Compound	Space group	Case	Functional	Remark	Bulk modulus B0 [GPa]	measured
In8Se7S	Pm	-	PET-OMAD-S+D3(BJ) (machine-learned potential)	-	36	-
HfS4Sn	P3m1, trigonal	-	r2SCAN+D3(BJ)	-	38	-
SrCdAsBr	Pmm2	-	PBEsol	-	20	-
Ta3VC4	Pm-3m	on the lattice of Hf3VC4	PBEsol	doubtful	226	-
GeHf5N8	R-3m	-	PET-MAD-S 1.6 (machine-learned potential)	-	221	-
B3InO6	C2, monoclinic	-	MACE-MPA-0 (machine-learned potential)	-	86	-
Ge3O8Pb	Cmmm, orthorhombic	-	MACE-MPA-0 (machine-learned potential)	-	172	-
GePdSiV	Pm, monoclinic	-	PET-OMat-S (machine-learned potential)	-	137	-
HgZnTe2	P63mc	-	PBEsol	-	45	-
CdHgSeTe	R3m, rhombohedral	-	PET-MAD-S 1.6 (machine-learned potential)	-	42	-
EuPbTe2	R-3m, rhombohedral	-	PET-OMat-S (machine-learned potential)	-	36	-
AlB2-type hafnium diboride	-	-	PBEsol	-	266	bulk modulus = 222 GPa
Cu2GaO4Y	P-3m1, trigonal	constrained to the ScCu2GaO4 lattice	MACE-MPA-0 (machine-learned potential)	-	176	-
FeRu2V	Fm-3m, cubic	-	PET-OMat-S (machine-learned potential)	-	207	-
Pb3SSe2	Immm, orthorhombic	-	PBEsol	-	56	-
SeSnTeZn	P4/mmm, tetragonal	-	LDA	-	62	-